With r2SCAN+rVV10, we obtain for a surface Rh atom (bonded to 9 Rh, and to C of the adsorbate; 0.1 Å above the adsorbate-free surface's top heavy atom) beside intact adsorbed acetone on clean Rh(111) surface (coverage 1.01 × 10¹⁴ cm⁻²) a shortest bond length Rh-Rh of 2.65 Å, a longest bond length Rh-Rh of 2.74 Å and a bond length Rh-C (to the adsorbate) of 2.09 Å.